compound	system	theory	remark	result
isolated V atom on a suspended pristine GaSe monolayer	-	RPBE on r2SCAN+rVV10 geometries	not checked against measurements; a trap on the path costs more to leave; the highest hop lies on one face, not in the crossing	cross-layer diffusion barrier starting at the landing site 0.02 eV
N on O's site in amorphous InGaZnO4 of low density (5.24 g/cm³)	at an O site originally bonded to Ga at 1.82 Å, Zn at 1.90 Å, In at 2.11 Å, Fermi level at the conduction band minimum, against ½N2 and ½O2	r2SCAN	a learned potential made the glass; not checked against measurements, and a related check on crystals missed; one site in one model; includes a lasting rearrangement of the glass	formation energy in charge state -1 4.04 eV
freestanding HfO2 membrane with (-101) faces and 7 cation layers, derived from the monoclinic P21/c polymorph	uncovered surfaces	one-shot HSE06 on r2SCAN+rVV10 orbitals and geometries	not checked against measurements; the k-mesh can miss a band edge	bulk-referenced electron affinity (average of the two surfaces) 2.04 eV
Al(CH3)2Cl adsorbed on the Mo(321) surface	-	rev-vdW-DF2	this method missed its lab check on binding energies; some starts fell apart, so it may be short-lived	ΔG_ads (harmonic approximation, 200 °C, 10 Pa) -1.32 eV; ΔG_ads (harmonic approximation, 300 °C, 10 Pa) -1.03 eV; ΔG_ads (harmonic approximation, 400 °C, 10 Pa) -0.73 eV